DFT results

tetragonal Zn$_4$Au$_5$Hf (P4/mmm), Ga replacing Zn (site 1 of 2), substitution level 1/16
functional: r2SCAN+D3(BJ)-ATM
DOS within ~0.4 eV of E$_F$: 0.360 states/eV per atom

monoclinic Cu$_9$YCa$_2$ (C2/m)
functional: EV93
DOS within ~0.4 eV of E$_F$: 0.516 states/eV per atom

monoclinic Al$_5$Nb (C2/c)
functional: revTPSS
remark: doubtful: the average over energy may be far from the value at the Fermi level itself, and can even change the other way
DOS within ~0.4 eV of E$_F$: 0.319 states/eV per atom

monoclinic Ge$_2$SiC (Pm)
functional: v2-sregTM
DOS within ~0.4 eV of E$_F$: 0.079 states/eV per atom

ZrSnTe4 (Imma), neutral Sn vacancy, 24-atom cell
functional: HSE06
DOS within ~0.4 eV of E$_F$: 0.507 states/eV per atom

monoclinic Au$_{10}$VNb (C2/m)
functional: r²SCAN
remark: not the ground state
DOS within ~0.4 eV of E$_F$: 0.538 states/eV per atom
degree of spin polarisation around E$_F$: 3.59 %
largest atomic spin magnetic moment: 2.639 μ_B

HfZr2Rh2NiAl3 (Cm)
functional: GAM
DOS within ~0.4 eV of E$_F$: 0.598 states/eV per atom

orthorhombic Zn$_3$Sr$_4$Si (Pmm2)
functional: optB88-vdW
DOS within ~0.4 eV of E$_F$: 0.743 states/eV per atom

trigonal W$_2$NbS$_3$Se$_3$ (P3m1), neutral Se vacancy (site 1 of 3), 36-atom host supercell
functional: rVV10
DOS within ~0.4 eV of E$_F$: 0.168 states/eV per atom

rhombohedral Pt$_4$Rh (R-3m)
functional: r²SCAN
DOS within ~0.4 eV of E$_F$: 1.498 states/eV per atom

orthorhombic Mg$_2$EuSi$_2$ (Fmmm)
functional: GGA-PBEsol
DOS within ~0.4 eV of E$_F$: 1.248 states/eV per atom
degree of spin polarisation around E$_F$: 70.23 %
largest atomic spin magnetic moment: 6.542 μ_B

hexagonal Hf$_5$Ge$_3$ (P6$_3$/mcm), Mg replacing Hf (15-fold site), substitution level 1/20
functional: r2SCAN+SOC
DOS within ~0.4 eV of E$_F$: 0.465 states/eV per atom

orthorhombic ReMo$_2$ZrS$_8$ (Pmm2), Bi replacing Mo (site 2 of 2), substitution level 1/4
functional: LDA
DOS within ~0.4 eV of E$_F$: 0.422 states/eV per atom

monoclinic Cu$_2$ScO$_4$ (C2/c)
functional: r2SCAN+D3(BJ)-ATM
remark: doubtful: the cells may differ in a second way, such as a distortion that only some of them made, so their differences needn't come from the stated change
DOS within ~0.4 eV of E$_F$: 0.254 states/eV per atom
degree of spin polarisation around E$_F$: 90.03 %
largest atomic spin magnetic moment: 0.349 μ_B

Sr2PtZn7 (C222), Al substituting for Zn (site 4 of 5), 1 in 21
functional: r2SCAN+rVV10
DOS within ~0.4 eV of E$_F$: 0.429 states/eV per atom

tetragonal In$_2$AgMnTe$_4$ (I-42m)
functional: LDA
DOS within ~0.4 eV of E$_F$: 0.348 states/eV per atom
degree of spin polarisation around E$_F$: -50.45 %
largest atomic spin magnetic moment: 3.919 μ_B

orthorhombic IrTaSi (Pnma), Sb replacing Si, substitution level 1/8
functional: vdW-DF-C09
DOS within ~0.4 eV of E$_F$: 0.366 states/eV per atom

trigonal Ga$_2$Mn$_3$Tb$_3$Si (P31m), Al replacing Ga, substitution level 1/6
functional: GGA-PBEsol
DOS within ~0.4 eV of E$_F$: 2.853 states/eV per atom
degree of spin polarisation around E$_F$: -76.29 %
total spin magnetic moment of the cell: 75.76 μ_B
largest atomic spin magnetic moment: 5.926 μ_B

Rh5Sn3 (Cmmm)
functional: r2SCAN+SOC
DOS within ~0.4 eV of E$_F$: 0.507 states/eV per atom

SrCu2Sn2 (P-1)
functional: WC
DOS within ~0.4 eV of E$_F$: 0.385 states/eV per atom

tetragonal Zn$_4$Cu$_4$Li (I4/mmm)
functional: GGA-PBEsol
DOS within ~0.4 eV of E$_F$: 0.268 states/eV per atom

MAX-phase GaMo$_2$C, Li replacing Mo, substitution level 1/16
functional: LDA
DOS within ~0.4 eV of E$_F$: 0.548 states/eV per atom

tetragonal InZn$_2$Sc$_3$ (P4/mmm), Mg replacing In, 25% Mg substitution
functional: LDA
DOS within ~0.4 eV of E$_F$: 0.820 states/eV per atom

cubic Cu$_4$HfMg (F-43m), Co replacing Cu, substitution level 1/16
functional: LDA
DOS within ~0.4 eV of E$_F$: 0.503 states/eV per atom